DFT results

cubic CoGaRhZr [F4̄3m, cubic] was studied in r²SCAN (remark: metallic, and in good metals electrons carry most of the heat), where its bulk/shear modulus ratio equals 2.53, its v_l equals 5.45 km/s, its transverse speed of sound equals 2.77 km/s, its Debye velocity equals 3.10 km/s, its characteristic Debye temperature Θ equals 376 K and its theoretical minimum κ_L equals 1.0 W/m-K. Ti4Ni3Ga [R-3m] was studied in r²SCAN (remark: metallic, and in good metals electrons carry most of the heat), where its bulk/shear modulus ratio equals 4.34, its v_l equals 5.57 km/s, its transverse speed of sound equals 2.34 km/s, its Debye velocity equals 2.65 km/s, its characteristic Debye temperature Θ equals 327 K and its theoretical minimum κ_L equals 0.98 W/m-K. ScRh5Ga4 [P4/mmm] was studied in r²SCAN (remark: metallic, and in good metals electrons carry most of the heat), where its bulk/shear modulus ratio equals 3.06, its v_l equals 5.32 km/s, its transverse speed of sound equals 2.54 km/s, its Debye velocity equals 2.86 km/s, its characteristic Debye temperature Θ equals 352 K and its theoretical minimum κ_L equals 0.99 W/m-K. tetragonal RhRuTi₂ [P4/mmm, tetragonal] was studied in r²SCAN (remark: metallic, and in good metals electrons carry most of the heat), where its bulk/shear modulus ratio equals 2.96, its v_l equals 6.08 km/s, its transverse speed of sound equals 2.93 km/s, its Debye velocity equals 3.30 km/s, its characteristic Debye temperature Θ equals 402 K and its theoretical minimum κ_L equals 1.1 W/m-K. rhombohedral yttrium sulfide fluoride [R3̄m, rhombohedral] was studied in r²SCAN, where its bulk/shear modulus ratio equals 2.24, its v_l equals 5.76 km/s, its transverse speed of sound equals 3.05 km/s, its Debye velocity equals 3.41 km/s, its characteristic Debye temperature Θ equals 377 K and its theoretical minimum κ_L equals 0.91 W/m-K. orthorhombic Cu₃Mg₂Pd₃ [Pmmm, orthorhombic] was studied in r²SCAN (remark: metallic, and in good metals electrons carry most of the heat), where its bulk/shear modulus ratio equals 2.41, its v_l equals 4.94 km/s, its transverse speed of sound equals 2.55 km/s, its Debye velocity equals 2.86 km/s, its characteristic Debye temperature Θ equals 353 K and its theoretical minimum κ_L equals 0.96 W/m-K. Within r²SCAN, rhombohedral Nb₇O₂₁Sr₆ [R3̄, rhombohedral] (remark: metallic, and in good metals electrons carry most of the heat) is found to have a bulk/shear modulus ratio of 1.94, a v_l of 7.69 km/s, a transverse speed of sound of 4.25 km/s, a Debye velocity of 4.74 km/s, a characteristic Debye temperature Θ of 595 K and a theoretical minimum κ_L of 1.6 W/m-K. Within r²SCAN, tetragonal InPd₂SbTi₂ [I4̄2d, tetragonal] is found to have a bulk/shear modulus ratio of 2.59, a v_l of 5.01 km/s, a transverse speed of sound of 2.53 km/s, a Debye velocity of 2.84 km/s, a characteristic Debye temperature Θ of 313 K and a theoretical minimum κ_L of 0.77 W/m-K. Within r2SCAN+rVV10, orthorhombic GdSb₂ [Cmce, orthorhombic] (remark: metallic, and in good metals electrons carry most of the heat) is found to have a bulk/shear modulus ratio of 1.80, a v_l of 3.75 km/s, a transverse speed of sound of 2.12 km/s, a Debye velocity of 2.36 km/s, a characteristic Debye temperature Θ of 231 K and a theoretical minimum κ_L of 0.48 W/m-K. monoclinic Cu₃Fe₂Pt₂ [C2/m, monoclinic] was studied in r²SCAN (remark: metallic, and in good metals electrons carry most of the heat), where its bulk/shear modulus ratio equals 3.29, its v_l equals 4.55 km/s, its transverse speed of sound equals 2.11 km/s, its Debye velocity equals 2.38 km/s, its characteristic Debye temperature Θ equals 302 K and its theoretical minimum κ_L equals 0.89 W/m-K. triclinic copper(II) selenite [P1̄, triclinic] was studied in r²SCAN, where its bulk/shear modulus ratio equals 1.42, its v_l equals 3.23 km/s, its transverse speed of sound equals 1.95 km/s, its Debye velocity equals 2.15 km/s, its characteristic Debye temperature Θ equals 269 K and its theoretical minimum κ_L equals 0.70 W/m-K. rhombohedral CdNa₄P₂ [R3̄m, rhombohedral] was studied in r2SCAN+rVV10, where its bulk/shear modulus ratio equals 1.95, its v_l equals 4.29 km/s, its transverse speed of sound equals 2.37 km/s, its Debye velocity equals 2.64 km/s, its characteristic Debye temperature Θ equals 266 K and its theoretical minimum κ_L equals 0.57 W/m-K. Within r²SCAN, tetragonal Ag₃Al₄GaLa₂ [P4̄m2, tetragonal] (remark: metallic, and in good metals electrons carry most of the heat) is found to have a bulk/shear modulus ratio of 2.01, a v_l of 4.72 km/s, a transverse speed of sound of 2.58 km/s, a Debye velocity of 2.88 km/s, a characteristic Debye temperature Θ of 310 K and a theoretical minimum κ_L of 0.72 W/m-K. Within r²SCAN, orthorhombic Ca₂Ga₃ [Fdd2, orthorhombic] (remark: metallic, and in good metals electrons carry most of the heat) is found to have a bulk/shear modulus ratio of 1.47, a v_l of 4.74 km/s, a transverse speed of sound of 2.83 km/s, a Debye velocity of 3.13 km/s, a characteristic Debye temperature Θ of 329 K and a theoretical minimum κ_L of 0.72 W/m-K. Within r2SCAN+rVV10, La5Ge2Bi2 [Cmce] (remark: metallic, and in good metals electrons carry most of the heat) is found to have a bulk/shear modulus ratio of 3.13, a v_l of 3.10 km/s, a transverse speed of sound of 1.47 km/s, a Debye velocity of 1.65 km/s, a characteristic Debye temperature Θ of 155 K and a theoretical minimum κ_L of 0.33 W/m-K. Within r²SCAN, Ta5VRu6 [Immm] (remark: metallic, and in good metals electrons carry most of the heat) is found to have a bulk/shear modulus ratio of 2.60, a v_l of 5.25 km/s, a transverse speed of sound of 2.65 km/s, a Debye velocity of 2.97 km/s, a characteristic Debye temperature Θ of 355 K and a theoretical minimum κ_L of 0.95 W/m-K. orthorhombic NbV₄W₃ [Pmmm, orthorhombic] was studied in r²SCAN (remark: metallic, and in good metals electrons carry most of the heat), where its bulk/shear modulus ratio equals 5.71, its v_l equals 4.91 km/s, its transverse speed of sound equals 1.85 km/s, its Debye velocity equals 2.10 km/s, its characteristic Debye temperature Θ equals 255 K and its theoretical minimum κ_L equals 0.80 W/m-K. Within r²SCAN, orthorhombic lithium dihydrogen arsenate [Pna2₁, orthorhombic] is found to have a bulk/shear modulus ratio of 2.16, a v_l of 4.60 km/s, a transverse speed of sound of 2.46 km/s, a Debye velocity of 2.75 km/s, a characteristic Debye temperature Θ of 365 K and a theoretical minimum κ_L of 1.1 W/m-K. Hf3PdZn2 [P4mm] was studied in r²SCAN (remark: metallic, and in good metals electrons carry most of the heat), where its bulk/shear modulus ratio equals 2.20, its v_l equals 4.22 km/s, its transverse speed of sound equals 2.24 km/s, its Debye velocity equals 2.50 km/s, its characteristic Debye temperature Θ equals 285 K and its theoretical minimum κ_L equals 0.70 W/m-K. Within r2SCAN+U, orthorhombic CaHMnO₅Si [P2₁2₁2₁, orthorhombic] is found to have a bulk/shear modulus ratio of 1.85, a v_l of 7.33 km/s, a transverse speed of sound of 4.11 km/s, a Debye velocity of 4.57 km/s, a characteristic Debye temperature Θ of 627 K and a theoretical minimum κ_L of 1.8 W/m-K. Fe4Rh2Pd3 [P-3m1] was studied in r²SCAN (remark: metallic, and in good metals electrons carry most of the heat), where its bulk/shear modulus ratio equals 5.24, its v_l equals 4.89 km/s, its transverse speed of sound equals 1.91 km/s, its Debye velocity equals 2.16 km/s, its characteristic Debye temperature Θ equals 268 K and its theoretical minimum κ_L equals 0.84 W/m-K. Within r²SCAN, orthorhombic CuSiTa [Pnma, orthorhombic] (remark: metallic, and in good metals electrons carry most of the heat) is found to have a bulk/shear modulus ratio of 1.92, a v_l of 5.66 km/s, a transverse speed of sound of 3.14 km/s, a Debye velocity of 3.49 km/s, a characteristic Debye temperature Θ of 434 K and a theoretical minimum κ_L of 1.2 W/m-K. monoclinic lithium copper pyrophosphate [C2/c, monoclinic] was studied in r²SCAN, where its bulk/shear modulus ratio equals 2.18, its v_l equals 5.50 km/s, its transverse speed of sound equals 2.93 km/s, its Debye velocity equals 3.28 km/s, its characteristic Debye temperature Θ equals 423 K and its theoretical minimum κ_L equals 1.2 W/m-K. orthorhombic caesium octahydrotriborate [Cmcm, orthorhombic] was studied in r²SCAN, where its bulk/shear modulus ratio equals 1.89, its v_l equals 3.01 km/s, its transverse speed of sound equals 1.67 km/s, its Debye velocity equals 1.87 km/s, its characteristic Debye temperature Θ equals 245 K and its theoretical minimum κ_L equals 0.69 W/m-K. Rh4Zn3Ga [P4/mmm] was studied in r²SCAN (remark: metallic, and in good metals electrons carry most of the heat), where its bulk/shear modulus ratio equals 2.20, its v_l equals 5.54 km/s, its transverse speed of sound equals 2.95 km/s, its Debye velocity equals 3.29 km/s, its characteristic Debye temperature Θ equals 414 K and its theoretical minimum κ_L equals 1.1 W/m-K. Within r²SCAN, tetragonal MnNiZn₆ [P4/mmm, tetragonal] (remark: metallic, and in good metals electrons carry most of the heat) is found to have a bulk/shear modulus ratio of 2.17, a v_l of 4.78 km/s, a transverse speed of sound of 2.56 km/s, a Debye velocity of 2.85 km/s, a characteristic Debye temperature Θ of 359 K and a theoretical minimum κ_L of 0.99 W/m-K. ScMnSi2 [Pbam] was studied in r²SCAN (remark: metallic, and in good metals electrons carry most of the heat), where its bulk/shear modulus ratio equals 1.11, its v_l equals 7.31 km/s, its transverse speed of sound equals 4.67 km/s, its Debye velocity equals 5.13 km/s, its characteristic Debye temperature Θ equals 622 K and its theoretical minimum κ_L equals 1.5 W/m-K. Within r2SCAN+rVV10, triclinic C₉H₁₀NO₁₂Tb [P1̄, triclinic] is found to have a bulk/shear modulus ratio of 2.26, a v_l of 4.30 km/s, a transverse speed of sound of 2.27 km/s, a Debye velocity of 2.54 km/s, a characteristic Debye temperature Θ of 353 K and a theoretical minimum κ_L of 1.1 W/m-K. Within r2SCAN+U, hexagonal cerium tribromide [P6₃/m, hexagonal] is found to have a bulk/shear modulus ratio of 1.94, a v_l of 3.13 km/s, a transverse speed of sound of 1.73 km/s, a Debye velocity of 1.93 km/s, a characteristic Debye temperature Θ of 182 K and a theoretical minimum κ_L of 0.37 W/m-K. cubic Ag₃HfS₄ [P4̄3m, cubic] was studied in r2SCAN+rVV10 (remark: metallic, and in good metals electrons carry most of the heat), where its bulk/shear modulus ratio equals 3.21, its v_l equals 2.82 km/s, its transverse speed of sound equals 1.32 km/s, its Debye velocity equals 1.49 km/s, its characteristic Debye temperature Θ equals 147 K and its theoretical minimum κ_L equals 0.33 W/m-K. tetragonal Al₃Cu₄GaLa₂ [P4̄m2, tetragonal] was studied in r²SCAN (remark: metallic, and in good metals electrons carry most of the heat), where its bulk/shear modulus ratio equals 3.14, its v_l equals 4.57 km/s, its transverse speed of sound equals 2.16 km/s, its Debye velocity equals 2.43 km/s, its characteristic Debye temperature Θ equals 273 K and its theoretical minimum κ_L equals 0.70 W/m-K. Mn3Ni [I4/mmm] was studied in r²SCAN (remark: metallic, and in good metals electrons carry most of the heat), where its bulk/shear modulus ratio equals 1.84, its v_l equals 5.22 km/s, its transverse speed of sound equals 2.93 km/s, its Debye velocity equals 3.26 km/s, its characteristic Debye temperature Θ equals 409 K and its theoretical minimum κ_L equals 1.1 W/m-K.